Calculated properties

Q: What does DD-PBE0 on r²SCAN+rVV10 geometries give for a rutile TiO₂/ZrO₂ (100) superlattice (bilayer period of 3 + 3 cation planes, mechanically free, symmetry P2) (remark: not checked against measurements)?
A: The theoretical VBM–CBM gap is 3.8 eV.

Task: estimate the HSE06 on r²SCAN+rVV10 geometries result for polar Pca2₁ HfO₂ containing Ca on 3.12% of cation sites together with compensating O-site vacancies on 1.56% of O sites (film orientation (111), +2% biaxial strain, single quasi-random Hf₃₁CaO₆₃ supercell, lowest unconstrained path located for switching 32 formula units).
Answer: theoretical VBM–CBM gap (at the transition state) 5.5 eV

Q: What does HSE06 give for AlN (wurtzite), Sc content 16.7% of all cation sites, Sc in alternate (0001) layers only (unstrained Al₄₀Sc₈N₄₈ supercell) (remark: this method missed its lab check)?
A: The theoretical VBM–CBM gap (counting any defect levels) is 5.0 eV.

Task: estimate the HSE06 on r²SCAN+rVV10 geometries result for wurtzite Al₀.₈₃Sc₀.₁₇N containing 4.17 at.% gadolinium relative to total cations (zero external stress, single Al₃₈Sc₈Gd₂N₄₈ SQS cell, lowest-lying free (unconstrained) switching path found, 48-f.u. cell) (remark: 4f levels left out).
Answer: theoretical VBM–CBM gap (at the transition state) 4.3 eV

Q: What does LDA give for an α-In₂Se₃-type Ga₂S₃ monolayer (-2% equibiaxial strain, relaxation seeded with a polar structure, top/bottom metal coordination 6/4) (remark: not checked against measurements)?
A: The theoretical VBM–CBM gap is 1.6 eV.

Q: What does r²SCAN+rVV10 give for polar Pca2₁ Hf₀.₅Zr₀.₅O₂ containing Gd on 6.25% of cation sites together with compensating O-site vacancies on 1.56% of O sites ((111) film, ε_xx = ε_yy = -2%, single SQS cell (Hf₁₅Zr₁₅Gd₂O₆₃)) (remark: not checked against measurements; 4f levels left out)?
A: The theoretical VBM–CBM gap (counting any defect levels) is 3.8 eV.

Task: estimate the HSE06 on r²SCAN+rVV10 geometries result for Mg/Ti co-substituted wurtzite AlN with cation-site fractions of 8.33% Mg and 8.33% Ti ((0001) film, ε_xx = ε_yy = 0%, single SQS cell (Al₄₀Mg₄Ti₄N₄₈)) (remark: this method missed its lab check).
Answer: theoretical VBM–CBM gap (counting any defect levels) 3.2 eV

Task: estimate the DD-PBE0 on r²SCAN+rVV10 geometries result for Al-substituted rutile TiO₂ (8-f.u. supercell, 2 Al_Ti, 1 oxygen vacancy) (film orientation: (001), biaxial strain: -2%, space group: Cm, configuration: lowest in energy found) (remark: not checked against measurements).
Answer: theoretical VBM–CBM gap 3.8 eV

Q: What does rev-vdW-DF2 with spin-orbit coupling give for 2L ZrSe₂ with antiparallel AbC-AcB stacking order (biaxial strain ε = -2%, site order: bottom to top, uppercase = anion) (remark: not checked against measurements; rough, as the gap is nearly or fully closed; a negative gap means that bands overlap)?
A: The theoretical VBM–CBM gap is -0.1 eV.

Q: What does HSE06 on r²SCAN+rVV10 geometries give for the 4H polytype of PbTiO₃ (stress-free, space group Cmc21) (remark: not checked against measurements; functionals give different forms of the 4H hexagonal cell; the 4H hexagonal cell's phonons weren't tested)?
A: The theoretical VBM–CBM gap is 3.7 eV.

Q: What does r²SCAN+rVV10 give for the 180° polarization domain wall on the (010) plane of orthorhombic ZrO₂ (space group No. 29, Pca2_1) (tetragonal mode keeps its sign, polar-layer registry shifted by half a unit cell, lattice strain of -3% in a and 0% in b, normal to the polar direction) (remark: not checked against measurements)?
A: The theoretical VBM–CBM gap (of a single domain, on the supercell's k-mesh) is 4.4 eV, the theoretical VBM–CBM gap (with the walls, on the supercell's k-mesh) is 4.3 eV, the E_VBM − E_VBM(single domain) is 0.05 eV and the ΔE_c relative to a single domain is -0.04 eV.

Task: estimate the optB86b-vdW result for a 5-layer stack of BN in Ab Bc Ca Ab Ba stacking (stacking listed bottom to top, anions in uppercase) (remark: not checked against measurements).
Answer: theoretical VBM–CBM gap 3.9 eV

Q: What does HSE06 on r²SCAN+rVV10 geometries give for polar orthorhombic (Pca21) HfO2 with La on 6.25% of the cation sites and Mo on 3.12% of the cation sites (stress-free, one quasi-random Hf29La2MoO64 cell, lowest unconstrained path found for polarization reversal in 32 formula units)?
A: The theoretical VBM–CBM gap (at the transition state) is 3.4 eV.

Task: estimate the HSE06 result for Li/Hf co-substituted wurtzite GaN with cation-site fractions of 8.33% Li and 16.7% Hf (no applied stress, one SQS realization with cell contents Ga₃₆Hf₈Li₄N₄₈) (remark: this method missed its lab check).
Answer: theoretical VBM–CBM gap (counting any defect levels) 2.4 eV

Q: What does r²SCAN give for monoclinic (P21/c) ZrO2 with Y on 12.5% of the cation sites and Ta on 12.5% of the cation sites (stress-free, one quasi-random Zr24Y4Ta4O64 cell) (remark: not checked against measurements)?
A: The theoretical VBM–CBM gap (counting any defect levels) is 3.9 eV.

Q: What does HSE06 on r²SCAN+rVV10 geometries give for polar Pca2₁ orthorhombic Hf₀.₅Zr₀.₅O₂ (epitaxial constraint: polar phase (001), biaxial strain -2%, orientation of lowest energy for this phase, 1 SQS, Hf₁₆Zr₁₆O₆₄) (remark: not checked against measurements)?
A: The theoretical VBM–CBM gap is 5.7 eV.

Q: What does LDA give for polar Pca2₁ Hf₀.₅Zr₀.₅O₂ containing Y on 12.5% of cation sites together with compensating O-site vacancies on 3.12% of O sites ((111) film, ε_xx = ε_yy = 0%, single SQS cell (Hf₁₄Zr₁₄Y₄O₆₂)) (remark: not checked against measurements)?
A: The theoretical VBM–CBM gap (counting any defect levels) is 3.7 eV.

Q: What does PBEsol give for anatase TiO2 with 2 Er for Ti and 1 O vacancy in 8 formula units (lowest arrangement found, stress-free, space group P1) (remark: not checked against measurements; the anatase cell is probably only metastable; the anatase cell is partly reconstructed; 4f levels left out)?
A: The theoretical VBM–CBM gap is 2.8 eV.

Task: estimate the HSE06 on r²SCAN+rVV10 geometries result for rutile TiO2 with 4 Ga for Ti and 4 Ta for Ti in 8 formula units (lowest arrangement found, stress-free, space group P-421m) (remark: not checked against measurements).
Answer: theoretical VBM–CBM gap 4.0 eV

Task: estimate the HSE06 on r²SCAN+rVV10 geometries result for the 180° polarization domain wall on the (010) plane of orthorhombic HfO₂ (space group No. 29, Pca2_1) (with the tetragonal pattern reversed and the polar layers shifted by half a cell, strained across the polar axis by 0% along a and -1.5% along b) (remark: not checked against measurements).
Answer: theoretical VBM–CBM gap (of a single domain, on the supercell's k-mesh) 6.1 eV, theoretical VBM–CBM gap (with the walls, on the supercell's k-mesh) 5.5 eV, E_VBM − E_VBM(single domain) 0.40 eV and ΔE_c relative to a single domain -0.28 eV

Q: What does HSE06 on r²SCAN+rVV10 geometries give for polar orthorhombic (Pca21) Hf0.5Zr0.5O2 with La on 12.5% of the cation sites and compensating vacancies on 3.12% of the O sites ((001) film at 0% biaxial strain, one quasi-random Hf14Zr14La4O62 cell) (remark: not checked against measurements)?
A: The theoretical VBM–CBM gap (counting any defect levels) is 5.3 eV.

Q: What does HSE06 give for Ca/Sn co-substituted wurtzite AlN with cation-site fractions of 8.33% Ca and 8.33% Sn (no applied stress, one SQS realization with cell contents Al₄₀Ca₄Sn₄N₄₈) (remark: this method missed its lab check)?
A: The theoretical VBM–CBM gap (counting any defect levels) is 3.4 eV.

Task: estimate the HSE06 on r²SCAN+rVV10 geometries result for polar Pca2₁ HfO₂ containing Sc on 6.25% of cation sites together with compensating O-site vacancies on 1.56% of O sites (film orientation (001), -3% biaxial strain, single quasi-random Hf₃₀Sc₂O₆₃ supercell, lowest unconstrained path located for switching 32 formula units).
Answer: theoretical VBM–CBM gap (at the transition state) 5.2 eV

Task: estimate the PBEsol result for wurtzite GaN with Lu on 16.7% of the cation sites ((0001) film at 0% biaxial strain, one quasi-random Ga40Lu8N48 cell) (remark: the same calculation in HSE06 missed its lab check).
Answer: theoretical VBM–CBM gap (counting any defect levels) 2.0 eV